DFT results

gaseous Nb(NMe2)4⁻, singlet, anion of: tetrakis(dimethylamido)niobium by ωB97X-D3(BJ) (remark: a ground state's spin is unsure; the ion is at best metastable) => ZPE 8.758 eV
gaseous ZrMe3⁺, singlet, cation of: trimethylzirconium by ωB97X-D3(BJ) => ZPE 2.763 eV
gaseous GeCp2, name: bis(cyclopentadienyl)germanium by ωB97X-D3(BJ) => ZPE 4.563 eV
gaseous SiMe3Cl⁺, doublet, cation of: chlorotrimethylsilane by ωB97X-D3(BJ) => ZPE 3.000 eV
gaseous IrO2I, name: iododioxoiridium by ωB97X-D3(BJ) => ZPE 0.187 eV
gaseous Rh(acac)(chd)⁻, doublet, anion of: (acetylacetonato)(1,3-cyclohexadiene)rhodium by ωB97X-D3(BJ) => ZPE 6.405 eV
gaseous Al(allyl), name: (allyl)aluminium by ωB97X-D3(BJ) => ZPE 1.876 eV
gaseous SiCl2(OH2)⁻, doublet, in loosely held pieces, anion of: aquadichlorosilicon by ωB97X-D3(BJ) => ZPE 0.719 eV, min. harmonic vib. freq. 29 1/cm, highest normal-mode frequency (harmonic) 3833 1/cm
gaseous ReCl, name: rhenium monochloride by ωB97X-D3(BJ) (remark: a ground state's spin is unsure) => ZPE 0.026 eV, vibrational frequency (harmonic) 420 1/cm
gaseous Si(SiH3)F⁻, doublet, anion of: fluoro(silyl)silicon by ωB97X-D3(BJ) => ZPE 0.702 eV, min. harmonic vib. freq. 124 1/cm, highest normal-mode frequency (harmonic) 2105 1/cm
gaseous Ni(OH)(acac), name: (acetylacetonato)(hydroxo)nickel by ωB97X-D3(BJ) => ZPE 3.447 eV
gaseous Co(CO)⁻, triplet, anion of: carbonylcobalt by ωB97X-D3(BJ) => ZPE 0.189 eV
gaseous RhH2Cl⁻, doublet, anion of: chlorodihydridorhodium by ωB97X-D3(BJ) => ZPE 0.350 eV
gaseous Si2H5(NiPr2)⁺, doublet, cation of: (diisopropylamino)disilane by ωB97X-D3(BJ) => ZPE 6.518 eV
gaseous TaF2(OH)⁺, doublet, cation of: difluoro(hydroxo)tantalum by ωB97X-D3(BJ) => ZPE 0.466 eV, min. harmonic vib. freq. 54 1/cm, highest normal-mode frequency (harmonic) 3844 1/cm
gaseous SiF(OEt), name: ethoxofluorosilicon by ωB97X-D3(BJ) => ZPE 2.015 eV